Task: estimate the r2SCAN+rVV10 result for a B1 ErAs (100)/orthorhombic GeSe (001) junction.
Answer: shortest distance across 2.88 Å and interface dipole -0.109 eV